Simulation summary

Within PBEsol, In2AlNAs2 (P3m1) (remark: without LO-TO splitting) is found to have a highest optical phonon frequency at Γ of 670 cm^-1.

Within PET-OMAD-S (machine-learned potential), rhombohedral GaAlB<sub>3</sub>N<sub>5</sub> (R3m) (under 10 GPa) (remark: without LO-TO splitting) is found to have a highest optical phonon frequency at Γ of 1234 cm^-1.

monoclinic Sn<sub>7</sub>C (Pm) (+3.6% shear deformation between [001] and [010]) was studied in PBEsol (remark: without LO-TO splitting), where its highest optical phonon frequency at Γ equals 523 cm^-1.

Sr2Zn (I4/mmm) was studied in HSE06 (remark: without LO-TO splitting), where its highest optical phonon frequency at Γ equals 107 cm^-1.

LiVF6 (C2/m) (+2.4% uniaxial strain along [001], other dimensions held) was studied in r²SCAN+D3(BJ) (remark: without LO-TO splitting), where its highest optical phonon frequency at Γ equals 690 cm^-1.

trigonal CsNaPH (P3m1) (under 2 GPa) was studied in PBEsol (remark: without LO-TO splitting), where its highest optical phonon frequency at Γ equals 2159 cm^-1.

Within HSE06, tetragonal CdAl<sub>2</sub>SiN<sub>4</sub> (I-42m) (under 10 GPa) (remark: without LO-TO splitting) is found to have a highest optical phonon frequency at Γ of 897 cm^-1.

Within PBEsol, trigonal YTlGeCl<sub>6</sub> (P312) (lattice parameters set to YTlGeBr<sub>6</sub> values) (remark: without LO-TO splitting) is found to have a highest optical phonon frequency at Γ of 240 cm^-1.

Within PBEsol, monoclinic Cu<sub>2</sub>CdSiS<sub>2</sub>Te<sub>2</sub> (C2) (under uniaxial strain of -1% in the [001] direction) (remark: without LO-TO splitting) is found to have a highest optical phonon frequency at Γ of 460 cm^-1.

orthorhombic CuMg<sub>3</sub>Zn<sub>2</sub> (Amm2) (lattice parameters set to AgMg<sub>3</sub>Zn<sub>2</sub> values) was studied in r2SCAN (remark: without LO-TO splitting), where its highest optical phonon frequency at Γ equals 307 cm^-1.

tetragonal Y<sub>2</sub>ScAg (P4mm) was studied in PET-OMat-S (machine-learned potential) (remark: without LO-TO splitting), where its highest optical phonon frequency at Γ equals 157 cm^-1.

trigonal SrCa<sub>2</sub>Te<sub>3</sub> (P-3m1) was studied in GAM (remark: without LO-TO splitting), where its highest optical phonon frequency at Γ equals 199 cm^-1.